r²SCAN predicts that Sc2Ru3Pt (space group R-3m) has a C33 of 326.5 GPa, a C44 of 89.16 GPa, a Poisson's ratio from the Hill-averaged bulk and shear moduli of 0.334, a polycrystalline P-wave velocity of 5.530 km s⁻¹, a polycrystalline transverse sound velocity of 2.763 km s⁻¹ and a Debye temperature derived from elastic moduli of 362.9 K.
PBEsol gives Cd2Hg2ZnS5 (space group R3m) a C33 of 106.9 GPa, a C44 of 16.23 GPa, a Poisson's ratio from the Hill-averaged bulk and shear moduli of 0.367, a polycrystalline P-wave velocity of 3.837 km s⁻¹, a polycrystalline transverse sound velocity of 1.759 km s⁻¹ and a Debye temperature derived from elastic moduli of 205.1 K.